compound & system & theory & remark & result \\
\hline
the 180° domain wall on (21-30) in wurtzite ZnO & an IDB* with a kink every 2½ cells, whose step moves those kinks, at +1% biaxial strain across the polar axis & LDA on r²SCAN+rVV10 geometries & not checked against measurements & domain wall energy per unit area 198.7 mJ/m²; domain-wall motion barrier per unit wall area 83.5 mJ/m² \\
180° ferroelectric domain wall parallel to (100) in the polar orthorhombic (Pca2_1) phase of HfO$_{2}$ & at -2% biaxial strain transverse to the polar axis, keeping the tetragonal pattern with the polar layers in register & HSE06 on r²SCAN+rVV10 geometries & not checked against measurements & domain wall energy per unit area 267.6 mJ/m²; barrier for rigid one-step wall motion, O staying in its cation tetrahedron 89.4 mJ/m² \\
head-to-tail 90° domain wall on the (011) plane in Pca21 ZrO$_{2}$ & a twin that exchanges b and c, by the operation (a,c,-b) & LDA on r²SCAN+rVV10 geometries & not checked against measurements & domain wall energy per unit area 522.7 mJ/m²; barrier for rigid one-step wall motion, O staying in its cation tetrahedron 92.9 mJ/m² \\
the 180° domain wall on (100) in polar orthorhombic (Pca21) Hf0.5Zr0.5O2 & with the tetragonal pattern reversed and the polar layers in register, cations ordered in planes that alternate along a & r²SCAN+rVV10 & not checked against measurements & domain wall energy per unit area 242.5 mJ/m²; domain-wall propagation barrier for one step of the whole wall, O crossing the cation plane 51.9 mJ/m²; polarization change across the domain wall, with oxygen crossing the cation plane 134.2 μC/cm²; normal expansion at the domain wall, δ$_{⊥}$ -5 pm \\